{"compound": "Zn2HfO4", "space_group": "Fd-3m", "method": "GGA-PBEsol", "calculated min. direct gap [eV]": 2.563}